First-principles data

Crystal  Symmetry  Theory  Remark  top zone-centre optical mode [cm^-1]
Li2SrSiS4  No. 121  DFT-PBEsol  without LO-TO splitting  510